Calculated properties

Within r²SCAN, SrCaO2 (I41/amd) is found to have an ab-plane effective electron mass of 0.45 m_0 and a me* along c of 1.1 m_0. Na2CePmS4 (P2/m) was studied in r²SCAN, where its electron effective mass along b equals 0.85 m_0, its electron mass in a direction 3° away from the perpendicular to the b–c plane equals 0.86 m_0 and its electron effective mass me* at 3° from c equals 0.88 m_0. Within r²SCAN, Cr2NaO8Rh (No. 12) is found to have an effective mass of electrons along the crystallographic a axis of 0.86 m_0, an electron effective mass along b of 0.99 m_0 and an out-of-plane (⊥ ab) electron effective mass m* of 5.2 m_0. Within r²SCAN+rVV10, Cs2PdPo2 (No. 71) is found to have an effective mass of electrons along the crystallographic a axis of 0.40 m_0, an electron effective mass along b of 0.40 m_0 and a me* along c of 3.5 m_0. CrH8Mg3 (No. 19) was studied in r²SCAN, where its me* along c equals 2.3 m_0, its electron effective mass along b equals 4.1 m_0 and its effective mass of electrons along the crystallographic a axis equals 4.4 m_0. Within r²SCAN+rVV10, Br6CaErRb (No. 163) is found to have an ab-plane effective electron mass of 4.6 m_0 and a me* along c of 9.2 m_0. rhombohedral boron carbide was studied in r²SCAN, where its ab-plane effective electron mass equals 1.1 m_0 and its me* along c equals 2.2 m_0. Within r²SCAN+U, CoLiNaO3 (No. 15) is found to have an effective electron mass at 14° to the [101] direction of 1.4 m_0, an effective electron mass at 13° to the [10−1] direction of 2.9 m_0 and an electron effective mass along b of 14 m_0. Within r²SCAN+rVV10, SrGaAlSe4 (P4/nbm) is found to have an ab-plane effective electron mass of 0.47 m_0 and a me* along c of 0.21 m_0. Within r²SCAN+U, BaMo2O14P3 (No. 9) is found to have an electron mass 18° off the a-axis of 5.2 m_0, an electron effective mass along b of 21 m_0 and a me* at 18° from the ab-plane normal of 43 m_0. LiPb2US5 (Cmc21) was studied in r²SCAN+rVV10, where its me* along c equals 6.0 m_0, its effective mass of electrons along the crystallographic a axis equals 11 m_0 and its electron effective mass along b equals 33 m_0. Br3Ca2O2 (No. 12) was studied in r²SCAN+rVV10, where its electron effective mass along b equals 9.6 m_0 and its me* along c equals 18 m_0.